DFT results

With r2SCAN, we obtain for the (011) surface of AgAsSe in Pnma a surface formation energy of 0.3 J/m2. With PBEsol, we obtain for the (001) surface plane of Lu$_{3}$Pd$_{2}$Ga$_{9}$ in Immm, no. 71 a surface formation energy of 1.2 J/m2. Calculations on the (001) surface plane of Ca$_{4}$Ti$_{3}$O$_{10}$ in Pbca, no. 61 with r2SCAN yield a surface formation energy of 0.9 J/m2. Calculations on the (10$\bar{1}$4) surface plane of InGeTe$_{2}$ in R$\bar{3}$m, no. 166 with r²SCAN+rVV10 yield a surface formation energy of 0.4 J/m2. Calculations on the (210) surface plane of Cd$_{2}$Nb$_{2}$O$_{7}$ in Fd$\bar{3}$m, no. 227 with r2SCAN yield a surface formation energy of 1.3 J/m2. Calculations on the (310) surface plane of Dy$_{2}$MgSi$_{2}$ in P4/mbm, no. 127 with r2SCAN yield a surface formation energy of 1.4 J/m2. With r2SCAN, we obtain for the (100) surface of Mg3Zn12GeTe16 in I-4m2 a surface formation energy of 0.3 J/m2. Calculations on the (112) surface plane of Mg$_{5}$Ag$_{3}$ in I4/mcm, no. 140 with r2SCAN yield a surface formation energy of 0.9 J/m2. With r2SCAN, we obtain for the (012) surface plane of KGd(CO$_{3}$)F$_{2}$ in Fddd, no. 70 a surface formation energy of 0.4 J/m2. Calculations on the (113) surface of Al2SbAs in P-4m2 with r2SCAN yield a surface formation energy of 0.8 J/m2. Calculations on the (001) surface plane of Hf$_{5}$N$_{4}$ in I4/m, no. 87 with r2SCAN yield a surface formation energy of 1.6 J/m2. Calculations on the (110) surface of Hf6Co16Ge7 in Fm-3m with r2SCAN yield a surface formation energy of 2.1 J/m2. Calculations on the (10-12) surface of W2AlC in P63/mmc with r2SCAN yield a surface formation energy of 2.1 J/m2. With r2SCAN, we obtain for the (001) surface plane of NiIr$_{14}$ in P4$_{2}$/mnm, no. 136 (no spin) a surface formation energy of 1.6 J/m2. With r2SCAN, we obtain for the (311) surface plane of RuGa$_{2}$ in Fddd, no. 70 a surface formation energy of 1.7 J/m2. Calculations on the (111) surface plane of Y$_{2}$CdIn in Fm$\bar{3}$m, no. 225 with r2SCAN yield a surface formation energy of 1.1 J/m2. Calculations on the (041) surface plane of ZrTi$_{2}$N in Cmmm, no. 65 with r2SCAN yield a surface formation energy of 2.3 J/m2. Calculations on the (10-17) facet of KDyO2 in R-3m, rhombohedral with r2SCAN yield a surface formation energy of 0.8 J/m2. Calculations on the (210) surface plane of Ga$_{2}$AsSe in P4/mmm, no. 123 with PBEsol yield a surface formation energy of 0.5 J/m2. With r2SCAN, we obtain for the (2$\bar{1}$0) surface plane of Lu$_{4}$Hf$_{3}$O$_{12}$ in P$\bar{1}$, no. 2 a surface formation energy of 1.3 J/m2. Calculations on the (0001) surface plane of SrGaGe in P6$_{3}$/mmc, no. 194 with r²SCAN+rVV10 yield a surface formation energy of 1.0 J/m2. Calculations on the (01-12) surface of SrZnO2 in P3121 with r2SCAN yield a surface formation energy of 1.0 J/m2. Calculations on the (001) surface plane of Mg$_{4}$Ti$_{5}$SnO$_{16}$ in Cm, no. 8 with r2SCAN (remark: may be polar) yield a surface formation energy of 1.1 J/m2. Calculations on the (110) surface plane of Ag$_{2}$CdGeTe$_{4}$ in I$\bar{4}$, no. 82 with r2SCAN yield a surface formation energy of 0.4 J/m2. Calculations on the (001) surface plane of HgIn$_{4}$Se$_{3}$ in Pmn2$_{1}$, no. 31 with r2SCAN yield a surface formation energy of 0.3 J/m2. With r²SCAN+rVV10, we obtain for the (211) surface plane of In$_{4}$BiTe$_{2}$ in I4$_{1}$/amd, no. 141 a surface formation energy of 0.4 J/m2. Calculations on the (211) surface plane of Zr$_{3}$Hg in Pm$\bar{3}$n, no. 223 with r2SCAN yield a surface formation energy of 1.8 J/m2. Calculations on the (101) Ag2HgSnSeS3 surface in P1, triclinic with r²SCAN+rVV10 yield a surface formation energy of 0.4 J/m2. Calculations on the (0001) surface plane of Sc$_{2}$Ni$_{3}$Ru in P6$_{3}$/mmc, no. 194 with r2SCAN yield a surface formation energy of 2.1 J/m2. Calculations on the (01-12) surface of Mo8Ga41 in R-3 with r2SCAN (remark: perhaps lowered by a distortion) yield a surface formation energy of 1.1 J/m2. Calculations on the (101) surface plane of LaPd$_{2}$Ge in Pnma, no. 62 with r2SCAN yield a surface formation energy of 1.1 J/m2. With r²SCAN+rVV10, we obtain for the (301) surface of Pb5Bi3 in I4/mcm a surface formation energy of 0.5 J/m2.